First-principles data

When AlCuPd2 in Pmma (2 + 2 superlattice) is calculated with SevenNet-0 (machine-learned potential), the heat of formation is -0.58 eV atom⁻¹. When As2LaTe2Y in P2_1/m (2 + 2 superlattice) is calculated with MS-PBEl, the heat of formation is -1.27 eV atom⁻¹. When Ir4In3Pb3 in P2/m (1 + 1 superlattice) is calculated with GGA-PBEsol, the volume per atom is 20.4 Å^3/atom. When CoSn2 in I4/mcm is calculated with r²SCAN, the average DOS within approximately ±0.4 eV of the Fermi level is 0.506 states/eV per atom. We ran BEEF-vdW on a sheet of Mn2Ga2Se5 (two layers, parallel, Se over Se) and found that its average DOS within approximately ±0.2 eV of the Fermi level is 0.206 states/eV per atom and its maximum local spin moment is 4.290 Bohr magnetons. We ran r²SCAN on C3N6Y2 in C2/m and found that its heat of formation is -1.01 eV atom⁻¹. When AlScTe2 in P-6m2 (2 + 2 superlattice) is calculated with mBEEF, the average DOS within approximately ±0.4 eV of the Fermi level is 0.493 states/eV per atom. When Cr2NbTaV2 in P-4m2 (2 + 2 superlattice) is calculated with GGA-PBEsol, the average DOS within approximately ±0.4 eV of the Fermi level is 0.635 states/eV per atom.